First-principles data

bare W(110), reaction HfCp(OMe)3 → C8H13HfO3* + H* (by C-H scission; HfCp(OMe)3 = (cyclopentadienyl)trimethoxohafnium) at a full inhibitor layer of acetylacetone (enol) (bound by Hacac → C5H7O2* + ½ H2; 2.7 per nm²), 1.48 nm² cell, gas at 10 Pa | transition-state theory on rev-vdW-DF2//r2SCAN+rVV10 (remark: not checked against measurements; assumes that the H is carried off; with estimated vibrations) | log10 of the net rate per site in s⁻¹, ignoring competing reactions (150 °C): -16.2 | log10 of the net rate per site in s⁻¹, ignoring competing reactions (250 °C): -14.6 | log10 of the net rate per site in s⁻¹, ignoring competing reactions (350 °C): -13.4
amorphous TiO2 with 4.1 OH/nm², reaction [C6H6N]* + TiCl4 → Cl* + [C6H6N]TiCl3 at a full inhibitor layer of aniline (bound by aniline + OH* → C6H6N* + H2O; 2.7 per nm²), less one molecule per cell,, 1.46 nm² supercell, gas pressure 10 Pa | transition-state theory on rev-vdW-DF2//r2SCAN+rVV10 (remark: not checked against measurements; from a constrained structure, not a true saddle; in the adsorbed product the ligand only bridges to the surface; one patch of a glass that a learned potential made; the products lie above the transition state; with estimated vibrations) | log10 of the net rate per site in s⁻¹, ignoring competing reactions (150 °C): -1.1 | log10 of the net rate per site in s⁻¹, ignoring competing reactions (250 °C): 2.1 | log10 of the net rate per site in s⁻¹, ignoring competing reactions (350 °C): 3.7
clean (111) surface of copper, reaction [C12H28NSi]* + HfCl4 → Cl* + [C12H28NSi]HfCl3* at a full inhibitor layer of (dimethylamino)dimethyl(octyl)silane (bound by SiMe2(nOct)(NMe2) → SiC12H28N* + ½ H2; 1.3 per nm²), 1.48 nm² supercell, gas pressure 10 Pa | transition-state theory on r2SCAN+rVV10 (remark: not checked against measurements; the product can fall back, so it assumes a further step that takes 1 s; with estimated vibrations) | log10 of the net rate per site in s⁻¹, ignoring competing reactions (150 °C): -17.3 | log10 of the net rate per site in s⁻¹, ignoring competing reactions (250 °C): -16.3 | log10 of the net rate per site in s⁻¹, ignoring competing reactions (350 °C): -15.6
amorphous Si3N4 with 4.3 NH2 and 4.3 NH per 100 Å² of surface, reaction N-H* + HfCp(OMe)3 → N-Hf(C5H5)(OMe)2* + MeOH (HfCp(OMe)3 = (cyclopentadienyl)trimethoxohafnium), 1.16 nm² supercell, gas pressure 10 Pa | transition-state theory on r2SCAN+rVV10 (remark: this method missed its lab check on sticking probabilities; its edge-sharing tetrahedra may be unusually reactive; one patch of a glass that a learned potential made; the slab has a lower form) | log10 of the net rate per site in s⁻¹, ignoring competing reactions (150 °C): 0.8 | log10 of the net rate per site in s⁻¹, ignoring competing reactions (250 °C): 0.2 | log10 of the net rate per site in s⁻¹, ignoring competing reactions (350 °C): -0.5 | log10 of the net rate per site in s⁻¹, ignoring competing reactions (450 °C): -1.2
AlN(0001) with θ(NH2) = 0.75 and θ(NH3) = 0.25 per top-layer Al atom, reaction N-H* + Si(nPr)(OMe)3 → N-Si(nPr)(OMe)2* + MeOH (Si(nPr)(OMe)3 = trimethoxy(propyl)silane), 1.00 nm² supercell, gas pressure 10 Pa | transition-state theory on ωB97M-V//r2SCAN+rVV10 (remark: r2SCAN+rVV10 missed its lab check on sticking probabilities; a higher saddle may lie on the way; the polar slab has an unscreened field) | log10 of the net rate per site in s⁻¹, ignoring competing reactions (150 °C): -14.8 | log10 of the net rate per site in s⁻¹, ignoring competing reactions (250 °C): -12.8 | log10 of the net rate per site in s⁻¹, ignoring competing reactions (350 °C): -11.5 | log10 of the net rate per site in s⁻¹, ignoring competing reactions (450 °C): -10.5
bare Ru(0001), reaction MoO2Cl2 → MoO2Cl* + Cl* at a full inhibitor layer of acetylacetone (enol) (bound by Hacac → C5H7O2* + ½ H2; 2.5 per nm²), 1.57 nm² cell, gas at 10 Pa | transition-state theory on rev-vdW-DF2//r2SCAN+rVV10 (remark: not checked against measurements; from a constrained structure, not a true saddle; other bonds change too; the product can fall back, so it assumes a further step that takes 1 s; the top may be a constrained point on the way into the layer; with estimated vibrations) | log10 of the net rate per site in s⁻¹, ignoring competing reactions (250 °C): -8.3 | log10 of the net rate per site in s⁻¹, ignoring competing reactions (400 °C): -9.5 | log10 of the net rate per site in s⁻¹, ignoring competing reactions (550 °C): -10.2
amorphous SiO2 with 4.1 OH/nm², reaction Ru(dmbd)(CO)3 → Ru(dmbd)(CO)2* + CO (Ru(dmbd)(CO)3 = tricarbonyl(2,3-dimethylbutadiene)ruthenium) at a full inhibitor layer of acetic acid (bound by AcOH + OH* → C2H3O2* + H2O; 3.4 per nm²), less one molecule per cell,, 1.45 nm² supercell, gas pressure 10 Pa | transition-state theory on rev-vdW-DF2//r2SCAN+rVV10 (remark: not checked against measurements; one patch of a glass that a learned potential made; the slab has a lower form; with estimated vibrations) | log10 of the net rate per site in s⁻¹, ignoring competing reactions (150 °C): -16.1 | log10 of the net rate per site in s⁻¹, ignoring competing reactions (250 °C): -13.4 | log10 of the net rate per site in s⁻¹, ignoring competing reactions (350 °C): -11.5
amorphous Al2O3 with 7.2 OH/nm², reaction O-H* + Hf(MeCp)2Me(OMe) → O-Hf(MeCp)2(OMe)* + CH4 (Hf(MeCp)2Me(OMe) = methoxo(methyl)bis(methylcyclopentadienyl)hafnium), 2.22 nm² supercell, gas pressure 10 Pa | transition-state theory on optB88-vdW//r2SCAN+rVV10 (remark: r2SCAN+rVV10 missed its lab check on sticking probabilities; includes a rearrangement of the surface; one patch of a glass that a learned potential made; the slab has a lower form) | log10 of the net rate per site in s⁻¹, ignoring competing reactions (150 °C): 4.0 | log10 of the net rate per site in s⁻¹, ignoring competing reactions (250 °C): 2.8 | log10 of the net rate per site in s⁻¹, ignoring competing reactions (350 °C): 1.4 | log10 of the net rate per site in s⁻¹, ignoring competing reactions (450 °C): 0.5
amorphous HfO2 with 6.7 OH/nm², reaction O-H* + Hf(NMe2)4 → O-Hf(NMe2)3* + HNMe2 (Hf(NMe2)4 = tetrakis(dimethylamido)hafnium) at a full inhibitor layer of pyrrole (bound by pyrrole + OH* → C4H4N* + H2O; 3.3 per nm²), less one molecule per cell,, 1.19 nm² supercell, gas pressure 10 Pa | transition-state theory on ωB97M-V//r2SCAN+rVV10 (remark: not checked against measurements; from a constrained structure, not a true saddle; one patch of a glass that a learned potential made; the top may be a constrained point on the way into the layer; with estimated vibrations) | log10 of the net rate per site in s⁻¹, ignoring competing reactions (150 °C): 3.8 | log10 of the net rate per site in s⁻¹, ignoring competing reactions (250 °C): 2.1 | log10 of the net rate per site in s⁻¹, ignoring competing reactions (350 °C): 0.5
clean (110) surface of molybdenum, reaction [C4H9S]* + AlEt3 → Et* + [C4H9S]AlEt2 (AlEt3 = triethylaluminium) at a full inhibitor layer of butanethiol (bound by BuSH → C4H9S* + ½ H2; 5.9 per nm²), 1.54 nm² supercell, gas pressure 10 Pa | transition-state theory on rev-vdW-DF2//r2SCAN+rVV10 (remark: not checked against measurements; from a constrained structure, not a true saddle; the final products' energy is unknown; with estimated vibrations) | log10 of the net rate per site in s⁻¹, ignoring competing reactions (150 °C): -43.8 | log10 of the net rate per site in s⁻¹, ignoring competing reactions (250 °C): -36.0 | log10 of the net rate per site in s⁻¹, ignoring competing reactions (350 °C): -30.6
bare TiN(100), reaction Ru(chd)(CO)3 → C9H7O3Ru* + H* (by C-H scission, with the H going to the surface's N; Ru(chd)(CO)3 = tricarbonyl(1,3-cyclohexadiene)ruthenium), 1.16 nm² cell, gas at 10 Pa | transition-state theory on r2SCAN+rVV10 (remark: this method missed its lab check on sticking probabilities; the product can fall back, so it assumes a further step that takes 1 s; with estimated vibrations) | log10 of the net rate per site in s⁻¹, ignoring competing reactions (150 °C): -11.5 | log10 of the net rate per site in s⁻¹, ignoring competing reactions (250 °C): -10.3 | log10 of the net rate per site in s⁻¹, ignoring competing reactions (350 °C): -11.0 | log10 of the net rate per site in s⁻¹, ignoring competing reactions (450 °C): -11.6
hydroxylated (-111) surface of monoclinic ZrO2, with 4.5 bridging OH groups per nm², reaction O-H* + Ru(tmm)(CO)3 → O-Ru(CO)3(tmm·H)* (Ru(tmm)(CO)3 = tricarbonyl(trimethylenemethane)ruthenium) at a full inhibitor layer of aniline (bound by aniline + OH* → C6H6N* + H2O; 2.3 per nm²), 1.33 nm² supercell, gas pressure 10 Pa | transition-state theory on r2SCAN+rVV10 (remark: not checked against measurements; from a constrained structure, not a true saddle; the product can fall back, so it assumes a further step that takes 1 s; the true top may be higher; with estimated vibrations) | log10 of the net rate per site in s⁻¹, ignoring competing reactions (150 °C): -15.6 | log10 of the net rate per site in s⁻¹, ignoring competing reactions (250 °C): -15.2 | log10 of the net rate per site in s⁻¹, ignoring competing reactions (350 °C): -14.9
a-Si2N2O with NH2, OH and NH surface densities of 1.7, 3.4 and 3.4 nm⁻², reaction N-H* + Hf(NMe2)4 → N-Hf(NMe2)3* + HNMe2 (Hf(NMe2)4 = tetrakis(dimethylamido)hafnium), 1.18 nm² supercell, gas pressure 10 Pa | transition-state theory on HSE06-D3(BJ)//r2SCAN+rVV10 (remark: r2SCAN+rVV10 missed its lab check on sticking probabilities; crowded by its periodic images; its edge-sharing tetrahedra may be unusually reactive; one patch of a glass that a learned potential made; the adsorbed molecule has a nearly broken bond; the saddle may be that of another motion; the slab has a lower form; with estimated vibrations) | log10 of the net rate per site in s⁻¹, ignoring competing reactions (150 °C): 1.9 | log10 of the net rate per site in s⁻¹, ignoring competing reactions (250 °C): -0.2 | log10 of the net rate per site in s⁻¹, ignoring competing reactions (350 °C): -1.7 | log10 of the net rate per site in s⁻¹, ignoring competing reactions (450 °C): -2.7
Cu2O(100) slab with 5.6 bridge-bonded OH per nm² (native Cu oxide model), reaction CoCp(CO)2 → Co(C5H5)(CO)* + CO (CoCp(CO)2 = dicarbonyl(cyclopentadienyl)cobalt), 1.43 nm² supercell, gas pressure 10 Pa | transition-state theory on HSE06-D3(BJ)//r2SCAN+rVV10 (remark: r2SCAN+rVV10 missed its lab check on sticking probabilities; a structure isn't fully relaxed) | log10 of the net rate per site in s⁻¹, ignoring competing reactions (150 °C): -8.3 | log10 of the net rate per site in s⁻¹, ignoring competing reactions (250 °C): -7.0 | log10 of the net rate per site in s⁻¹, ignoring competing reactions (350 °C): -6.0 | log10 of the net rate per site in s⁻¹, ignoring competing reactions (450 °C): -5.3
bare TiSi2 (C54) (001), reaction AcOH → C2H3O2* + H* (by C-H scission; AcOH = acetic acid), 1.57 nm² supercell, gas pressure 10 Pa | transition-state theory on rev-vdW-DF2//r2SCAN+rVV10 (remark: this method missed its lab check on sticking probabilities; assumes that the H is carried off; includes a rearrangement of the surface; other bonds change too; the slab has a lower form; with estimated vibrations) | log10 of the net rate per site in s⁻¹, ignoring competing reactions (150 °C): -4.7 | log10 of the net rate per site in s⁻¹, ignoring competing reactions (250 °C): -1.3 | log10 of the net rate per site in s⁻¹, ignoring competing reactions (350 °C): 0.9 | log10 of the net rate per site in s⁻¹, ignoring competing reactions (450 °C): 1.2